Task: estimate the r2SCAN meta-GGA result for the (110) surface of UTi₂O₆ (C2/m) (3.4 Å thick film).
Answer: electron affinity (EA) 3.6 eV

Task: estimate the HSE06 hybrid DFT result for the (100) surface of AlBAs₂ (P4̄m2) (16.4 Å thick film).
Answer: valence band maximum below the vacuum level 5.1 eV